DFT results

With DFT (LDA), we obtain for tetragonal (P42/nmc) HfO2 with Y on 6.25% of the cation sites and Nb on 6.25% of the cation sites (clamped to the polar phase's (001) plane at 0% biaxial strain, in its own lowest orientation, one quasi-random Hf28Y2Nb2O64 cell) (remark: the same calculation in r2SCAN+rVV10 missed its lab check) a ΔE vs. polar Pca21 film of 52.9 meV per formula unit.
With r2SCAN+rVV10, we obtain for Ce-substituted Pbca HfO2 (antipolar orthorhombic), Ce/(all cations) = 6.25% (epitaxially strained to the (001) plane of the polar phase at +3% biaxial strain, in its own lowest-energy orientation, single Hf30Ce2O64 SQS) (remark: not checked against measurements) a ΔE vs. polar Pca21 film of -23.4 meV per formula unit.
With HSE06 on r2SCAN+rVV10 geometries, we obtain for strontium-doped tetragonal Hf0.5Zr0.5O2 (space group P42/nmc) with Sr on 3.12% of its cation sites and compensating vacancies on 1.56% of its O sites (epitaxially strained to the (111) plane of the polar phase at +2% biaxial strain, in its own lowest-energy orientation, single Zr16Hf15SrO63 SQS) (remark: the same calculation in r2SCAN+rVV10 missed its lab check; the tetragonal cell is distorted, and is tetragonal only on average) a ΔE vs. polar Pca21 film of 20.5 meV per formula unit.
Calculations on non-polar orthorhombic (Pbcn) HfO2 with Lu on 6.25% of the cation sites and compensating vacancies on 1.56% of the O sites (clamped to the polar phase's (001) plane at -2% biaxial strain, in its own lowest orientation, one quasi-random Hf30Lu2O63 cell) with DFT-r2SCAN (remark: not checked against measurements) yield a ΔE vs. polar Pca21 film of 13.6 meV per formula unit.
With DFT-PBEsol, we obtain for antipolar orthorhombic (Pbca) HfO2 doped with 6.25 cat.% La, charge-compensated by oxygen vacancies on 1.56% of the O sites (epitaxially strained to the (111) plane of the polar phase at -3% biaxial strain, in its own lowest-energy orientation, single Hf30La2O63 SQS) (remark: not checked against measurements) a ΔE vs. polar Pca21 film of -1.6 meV per formula unit.
With r2SCAN+rVV10, we obtain for Sn-substituted Pbca ZrO2 (antipolar orthorhombic), Sn/(all cations) = 6.25% (epitaxially strained to the (111) plane of the polar phase at -2% biaxial strain, in its own lowest-energy orientation, single Zr30Sn2O64 SQS) (remark: not checked against measurements) a ΔE vs. polar Pca21 film of -22.7 meV per formula unit.
With HSE06 on r2SCAN+rVV10 geometries, we obtain for antipolar orthorhombic (Pbca) Hf0.5Zr0.5O2 doped with 6.25 cat.% Er, charge-compensated by oxygen vacancies on 1.56% of the O sites (epitaxially strained to the (001) plane of the polar phase at -2% biaxial strain, in its own lowest-energy orientation, single Hf15Zr15Er2O63 SQS) (remark: not checked against measurements) a ΔE vs. polar Pca21 film of -41.5 meV per formula unit.
With DFT-PBEsol, we obtain for antipolar orthorhombic (Pbca) Hf0.5Zr0.5O2 doped with 3.12 cat.% Zn, charge-compensated by oxygen vacancies on 1.56% of the O sites (epitaxially strained to the (001) plane of the polar phase at +2% biaxial strain, in its own lowest-energy orientation, single Zr16Hf15ZnO63 SQS) (remark: not checked against measurements) a ΔE vs. polar Pca21 film of -18.3 meV per formula unit.
Calculations on the non-polar Pbcn phase of HfO2 with 12.5% of the cations replaced by La and 3.12% of the O sites vacant for charge compensation (epitaxially strained to the (001) plane of the polar phase at -2% biaxial strain, in its own lowest-energy orientation, single Hf28La4O62 SQS) with DFT-PBEsol (remark: not checked against measurements; the polar phase is strongly distorted) yield a ΔE vs. polar Pca21 film of 24.1 meV per formula unit.
Calculations on antipolar orthorhombic (Pbca) Hf0.5Zr0.5O2 doped with 6.25 cat.% Al, charge-compensated by oxygen vacancies on 1.56% of the O sites (epitaxially strained to the (001) plane of the polar phase at +1% biaxial strain, in its own lowest-energy orientation, single Hf15Zr15Al2O63 SQS) with r2SCAN+rVV10 (remark: not checked against measurements) yield a ΔE vs. polar Pca21 film of -0.8 meV per formula unit.
Calculations on undoped tetragonal ZrO2 (P42/nmc) with charge-uncompensated vacancies on 3.12% of O sites (in its most stable orientation for a coherent match to the (111) plane of the polar polymorph under 0% biaxial strain, Zr32O62 supercell) with DFT-r2SCAN (remark: the same calculation in r2SCAN+rVV10 missed its lab check) yield a ΔE vs. polar Pca21 film of 23.2 meV per formula unit.
Calculations on Be-doped m-ZrO2 (P21/c), 3.12 cat% Be, with 1.56% compensating O vacancies (epitaxially strained to the (111) plane of the polar phase at 0% biaxial strain, in its own lowest-energy orientation, single Zr31BeO63 SQS) with DFT-r2SCAN (remark: not checked against measurements; the monoclinic phase is strongly distorted) yield a ΔE vs. polar Pca21 film of 17.3 meV per formula unit.
Calculations on tetragonal (P42/nmc) ZrO2 with Ga on 6.25% of the cation sites and compensating vacancies on 1.56% of the O sites (clamped to the polar phase's (001) plane at +1% biaxial strain, in its own lowest orientation, one quasi-random Zr30Ga2O63 cell) with HSE06 on r2SCAN+rVV10 geometries (remark: the same calculation in r2SCAN+rVV10 missed its lab check) yield a ΔE vs. polar Pca21 film of 4.9 meV per formula unit.
With DFT-PBEsol, we obtain for gadolinium-doped tetragonal HfO2 (space group P42/nmc) with Gd on 12.5% of its cation sites and compensating vacancies on 3.12% of its O sites (epitaxially strained to the (001) plane of the polar phase at -2% biaxial strain, in its own lowest-energy orientation, single Hf28Gd4O62 SQS) (remark: the same calculation in r2SCAN+rVV10 missed its lab check; the tetragonal cell is distorted, and is tetragonal only on average) a ΔE vs. polar Pca21 film of -17.5 meV per formula unit.
With DFT (LDA), we obtain for antipolar orthorhombic (Pbca) HfO2 doped with 6.25 cat.% Er, charge-compensated by oxygen vacancies on 1.56% of the O sites (epitaxially strained to the (001) plane of the polar phase at +2% biaxial strain, in its own lowest-energy orientation, single Hf30Er2O63 SQS) (remark: not checked against measurements) a ΔE vs. polar Pca21 film of -21.7 meV per formula unit.
Calculations on titanium-doped ZrO2, monoclinic P21/c polymorph, 12.5% cation-site doping (epitaxially strained to the (111) plane of the polar phase at 0% biaxial strain, in its own lowest-energy orientation, single Zr28Ti4O64 SQS) with HSE06 on r2SCAN+rVV10 geometries (remark: not checked against measurements; the monoclinic phase is strongly distorted) yield a ΔE vs. polar Pca21 film of -10.9 meV per formula unit.
Calculations on Y,Ta-codoped polar orthorhombic HfO2 (Pca2₁) with 6.25% Y and 6.25% Ta on the cation sites (epitaxially strained to the (001) plane of the polar phase at 0% biaxial strain, in its own lowest-energy orientation, single Hf28Y2Ta2O64 SQS) with r2SCAN+rVV10 (remark: not checked against measurements) yield a ΔE vs. polar Pca21 film of 0.0 meV per formula unit.
Calculations on tetragonal (P42/nmc) Hf0.5Zr0.5O2 with Al on 6.25% of the cation sites and Ta on 6.25% of the cation sites (clamped to the polar phase's (001) plane at 0% biaxial strain, in its own lowest orientation, one quasi-random Hf14Zr14Al2Ta2O64 cell) with DFT (LDA) (remark: the same calculation in r2SCAN+rVV10 missed its lab check; the tetragonal cell is distorted, and is tetragonal only on average) yield a ΔE vs. polar Pca21 film of 20.0 meV per formula unit.
Calculations on Ga-doped m-Hf0.5Zr0.5O2 (P21/c), 12.5 cat% Ga, with 3.12% compensating O vacancies (epitaxially strained to the (001) plane of the polar phase at -2% biaxial strain, in its own lowest-energy orientation, single Hf14Zr14Ga4O62 SQS) with DFT-r2SCAN (remark: not checked against measurements) yield a ΔE vs. polar Pca21 film of -48.6 meV per formula unit.
With r2SCAN+rVV10, we obtain for Sc-doped m-ZrO2 (P21/c), 12.5 cat% Sc, with 3.12% compensating O vacancies (epitaxially strained to the (001) plane of the polar phase at 0% biaxial strain, in its own lowest-energy orientation, single Zr28Sc4O62 SQS) (remark: not checked against measurements) a ΔE vs. polar Pca21 film of -21.7 meV per formula unit.
With DFT-r2SCAN, we obtain for Hf0.5Zr0.5O2 in the polar orthorhombic Pca2_1 phase (epitaxially strained to the (101) plane of the polar phase at 0% biaxial strain, in its own lowest-energy orientation, single Hf16Zr16O64 SQS) (remark: not checked against measurements) a ΔE vs. polar Pca21 film of 0.0 meV per formula unit.
Calculations on monoclinic HfO2 (P21/c) alloyed with La and Nb at 6.25% and 6.25% of the metal sites, respectively (epitaxially strained to the (001) plane of the polar phase at +2% biaxial strain, in its own lowest-energy orientation, single Hf28La2Nb2O64 SQS) with DFT-r2SCAN (remark: not checked against measurements) yield a ΔE vs. polar Pca21 film of -70.8 meV per formula unit.
Calculations on Pca2₁ ZrO2 with 12.5% Ga on cation sites, compensated by vacancies on 3.12% of O sites (epitaxially strained to the (111) plane of the polar phase at +2% biaxial strain, in its own lowest-energy orientation, single Zr28Ga4O62 SQS) with HSE06 on r2SCAN+rVV10 geometries (remark: not checked against measurements; the polar phase is strongly distorted; the best-oriented polar phase is strongly distorted) yield a ΔE vs. polar Pca21 film of -1.4 meV per formula unit.
Calculations on Pca2₁ ZrO2 with 6.25% Ba on cation sites, compensated by vacancies on 3.12% of O sites (epitaxially strained to the (111) plane of the polar phase at -2% biaxial strain, in its own lowest-energy orientation, single Zr30Ba2O62 SQS) with DFT-r2SCAN (remark: not checked against measurements) yield a ΔE vs. polar Pca21 film of 0.0 meV per formula unit.
Calculations on antipolar orthorhombic (Pbca) Hf0.5Zr0.5O2 doped with 6.25 cat.% Ca, charge-compensated by oxygen vacancies on 3.12% of the O sites (epitaxially strained to the (001) plane of the polar phase at 0% biaxial strain, in its own lowest-energy orientation, single Hf15Zr15Ca2O62 SQS) with r2SCAN+rVV10 (remark: not checked against measurements) yield a ΔE vs. polar Pca21 film of -16.4 meV per formula unit.
Calculations on Pca2₁ Hf0.5Zr0.5O2 with 6.25% Lu on cation sites, compensated by vacancies on 1.56% of O sites (epitaxially strained to the (111) plane of the polar phase at 0% biaxial strain, in its own lowest-energy orientation, single Hf15Zr15Lu2O63 SQS) with DFT-PBEsol (remark: not checked against measurements) yield a ΔE vs. polar Pca21 film of 0.0 meV per formula unit.
With r2SCAN+rVV10, we obtain for monoclinic (P21/c) HfO2 with Gd on 6.25% of the cation sites and compensating vacancies on 1.56% of the O sites (clamped to the polar phase's (001) plane at +2% biaxial strain, in its own lowest orientation, one quasi-random Hf30Gd2O63 cell) (remark: not checked against measurements) a ΔE vs. polar Pca21 film of -62.1 meV per formula unit.
Calculations on Be-doped m-HfO2 (P21/c), 3.12 cat% Be, with 1.56% compensating O vacancies (epitaxially strained to the (001) plane of the polar phase at 0% biaxial strain, in its own lowest-energy orientation, single Hf31BeO63 SQS) with DFT-PBEsol (remark: not checked against measurements) yield a ΔE vs. polar Pca21 film of -60.4 meV per formula unit.
Calculations on antipolar orthorhombic Pbca HfO2 with an uncompensated oxygen-vacancy concentration of 3.12% of O sites (in its most stable orientation for a coherent match to the (001) plane of the polar polymorph under +2% biaxial strain, Hf32O62 supercell) with DFT-PBEsol (remark: not checked against measurements) yield a ΔE vs. polar Pca21 film of -21.9 meV per formula unit.
Calculations on Pca2₁ Hf0.5Zr0.5O2 with 12.5% Gd on cation sites, compensated by vacancies on 3.12% of O sites (epitaxially strained to the (001) plane of the polar phase at 0% biaxial strain, in its own lowest-energy orientation, single Hf14Zr14Gd4O62 SQS) with DFT-r2SCAN (remark: not checked against measurements) yield a ΔE vs. polar Pca21 film of 0.0 meV per formula unit.
With r2SCAN+rVV10, we obtain for Pca2₁ ZrO2 with 6.25% Er on cation sites, compensated by vacancies on 1.56% of O sites (epitaxially strained to the (001) plane of the polar phase at 0% biaxial strain, in its own lowest-energy orientation, single Zr30Er2O63 SQS) (remark: not checked against measurements) a ΔE vs. polar Pca21 film of 0.0 meV per formula unit.
With DFT-PBEsol, we obtain for oxygen-deficient m-Hf0.5Zr0.5O2, S.G. P21/c, 3.12% of the oxygen sublattice vacant without charge compensation (epitaxially strained to the (111) plane of the polar phase at +2% biaxial strain, in its own lowest-energy orientation, single Hf16Zr16O62 SQS) (remark: not checked against measurements) a ΔE vs. polar Pca21 film of -17.2 meV per formula unit.